Ba2SrAg (P4/mmm, tetragonal) by PBEsol → resistivity ρ at 300 K 44.8 μΩ-cm
Cs2PbCl2At2 (I4/mmm, tetragonal), +2% uniaxial strain along [110] by r2SCAN → unit cell dimension a 5.763 Å, c-axis length 19.43 Å, crystallographic density Dx 4.961 g cm⁻³, mean nearest-neighbour (NN) spacing 3.254 Å, minimum first-shell distance around At 3.285 Å, longest At bond length in the first coordination shell 3.285 Å
Cu2TlAlSe4 (I-42m) by PBE0 → computed minimum direct band gap 1.196 eV
TiPd7 (I4/mmm, tetragonal), +2.4% biaxial strain in the (100) plane by GFN1-xTB (tight binding) → average volume per atom 15.6 Å³/atom
MoGeO2 (C2/m, monoclinic), -3% biaxial strain in the (010) plane, other dimensions held by HSE06 → mean density of states in a window of roughly ±0.2 eV centred on EF 0.245 states/eV per atom, Fermi-surface average of vF 7.512 10⁵ m/s, strain energy Es 26.51 meV per atom, average in-plane normal stress (+ tensile, − compressive) -13.36 GPa
Ta4MoW (Cmmm, orthorhombic) by PBEsol+DMFT → largest screened d-shell local moment in the paramagnetic phase 0.044 μ_B, maximum equal-time d-shell moment 1.725 μ_B, quasiparticle mass renormalisation 1.013
SrAl2S4 (I422), +1.6% biaxial strain in the (110) plane by AK13 → mean electronic dielectric constant ε∞ 3.703, static refractive index n(0) averaged over directions 1.924
D022 VNi3 by HSE06 → mean density of states in a window of roughly ±0.2 eV centred on EF 0.356 states/eV per atom, Fermi-surface average of vF 4.582 10⁵ m/s
Cd4STeSe2 (Pc, monoclinic) by SevenNet-l3i5 (machine-learned potential) → ΔHf -0.58 eV atom⁻¹
YScO4 (Cm, monoclinic), +2% biaxial strain in the (010) plane, other dimensions held by LDA → computed VBM–CBM gap 3.27 eV
Cu2CdSiSe4 (I-42m, tetragonal) by r2SCAN (remark: without LO-TO splitting) → highest optical phonon frequency at Γ 406 cm⁻¹
La2NiAs2 (I4/mmm, tetragonal) by MACE-MPA-0 (machine-learned potential) → ΔHf -1.02 eV atom⁻¹
NaCl-type indium monoarsenide, +1% biaxial strain in the (001) plane by GFN1-xTB (tight binding) → softest optical mode frequency at q = 0 (negative if unstable) 191.8 cm⁻¹
K2AcLaS4 (P2/m, monoclinic) by r²SCAN+D3(BJ) → mh* (harmonic average over directions) 0.818 m_0
CdZn3Hg2S5Se (Cm, monoclinic), +3.6% biaxial strain in the (001) plane, other dimensions held by r2SCAN → strain energy Es 25.95 meV per atom, average in-plane normal stress (+ tensile, − compressive) 4.648 GPa
CsRbBr4 (C2/m) by PET-OMat-S+D3(BJ) (machine-learned potential) → average volume per atom 43.7 Å³/atom